Computed values

When Nb3ZrS8 (space group P-3m1) is calculated with HSE06+D3(BJ) (remark: without LO-TO splitting), the top zone-centre optical mode is 416 cm-1.

When MoHfS3Te (space group P3m1) (at a pressure of 1 GPa) is calculated with HSE06+D3(BJ), the V/N is 19 Å³ per atom.